{"formula": "C24H32N2NiO10", "sg": "P-1", "xc": "r²SCAN+rVV10", "E_VBM − E_VBM(opposite spin) [eV]": 0.17, "spin splitting between the conduction band edges [eV]": 0.02}
{"formula": "Sr5Cr3F19", "sg": "P1", "xc": "r²SCAN+U", "E_VBM − E_VBM(opposite spin) [eV]": 1.78, "spin splitting between the conduction band edges [eV]": 1.26}